DFT results

We ran r2SCAN+U on CdFeF4 (I41md) and found that its average volume per atom is 13.7 Å³/atom.

When K2TiBrCl5 (I4mm) is calculated with r2SCAN+rVV10, the average volume per atom is 26.1 Å³/atom.